Calculated properties

Formula & Space group & Method & Volume [Å³ per atom] \\
\hline
Ti-W compound Ti2W3 & C2/m & AM05 & 16 \\